Calculated properties

crystal; case; theory; remark; result
AlN (aluminium nitride); B replacing Al (B_{Al}), ground-state structure at each charge state q; DD-r2SCAN; not checked against measurements; "Ω_rel for q = +1 with EF at the valence-band maximum -4.6 Å³; defect relaxation volume in charge state +1 at EF = E_CBM 2.4 Å³; rate of change of the formation energy with equibiaxial tensile strain in (001), charge +1, Fermi level at the top of the valence band 172 meV/%; dE_f/dε for uniaxial stress ∥ [100] (ε > 0 in tension, q = +1, EF = E_VBM, min. over orientations) 35 meV/%; maximum strain derivative of the defect formation energy over orientations, uniaxial tension along [100], charge state +1, Fermi level at the VBM 113 meV/%"
gas-phase dissociation SeCl(NMe2)⁺ → Se(NMe2) + Cl⁺; -; ωB97M-V//ωB97X-D3(BJ); not checked against measurements; D(0 K) 7.39 eV
abstraction TS for TaF5(g) + SiH3(g) → TaF4(g) + SiH3F(g); on the doublet potential energy surface; ωB97X-D3(BJ); -; "breaking Ta–F bond length 2.01 Å; Ta-F Mayer bond order (breaking bond) 0.63; bond-forming Si···F distance 2.15 Å; BO_Mayer(Si–F) of the forming bond 0.31"
antipolar o-ZrO2 (Pbca) with Ge substituted at 9.38% of the cation sites; unstressed, disorder represented by a single Zr29Ge3O64 quasirandom cell; HSE06 on r2SCAN+rVV10 geometries; "not checked against measurements; the polar phase is strongly distorted"; "highest occupied level relative to that of the polar Pca2_1 phase, aligned at the anions 0.19 eV; conduction-band-minimum shift from the polar Pca21 phase's value, anion-aligned -0.46 eV"